Computed values

Ca3ZnO4 (space group Pm-3m) | rigid-ion Morse (force field) | bulk modulus 125 GPa
wurtzite MgTe (space group P63mc) | PBE | bulk modulus 34 GPa
Ga2In3P3As2 (space group Imm2) | GFN1-xTB (tight binding) | bulk modulus 65 GPa
LiAg2Al (space group Fm-3m) | PET-MAD-S 1.6 (machine-learned potential) | bulk modulus 78 GPa